Simulation summary

## (100)-oriented ordered Sr0.8Ca0.2S surface (I4/mmm), 6.3 Å thick film
mBEEF results
ionization potential (IP): 4.09 eV

## Ni3RhSe8 (P-3m1), ultrathin sheet, 2-layer slab
r2SCAN+D3(BJ) results
average DOS within approximately ±0.2 eV of the Fermi level: 0.298 states/eV per atom

## EuRu2As2 (I4/mmm), (101) surface, 11.6 Å film
DFT-r2SCAN results
remark: doubtful: it includes the strain energy of another functional's geometry
E_surf: 1.44 J m⁻²

## (010)-oriented BaC2CaO6 surface (P2_1/m), 5.2 Å thick film
r2SCAN+D3(BJ)-ATM results
conduction band minimum below the vacuum level: 1.68 eV

## (100)-oriented cadmium(II) selenide surface (Pmmn), 10.8 Å thick film
DFT-PBEsol results
conduction band minimum below the vacuum level: 4.46 eV
measured: CdSe (P63mc): electron affinity = 4.95 eV (approximate value)

## Ba2Zn4InGe3 (P-4m2), neutral N interstitial, 30-atom cell, from the pure elements
PET-OMat-S (machine-learned potential) results
formation energy E_f: 0.82 eV

## AlAuNb (P6_3/mmc), V_Au⁰, 36 atoms per supercell
MS0 results
average DOS within approximately ±0.4 eV of the Fermi level: 0.688 states/eV per atom

## Ca2Au3InGa4 (P-4m2), Cd substituting for Ga (site 1 of 3), 25% Cd
DFT-PBEsol results
average DOS within approximately ±0.4 eV of the Fermi level: 0.408 states/eV per atom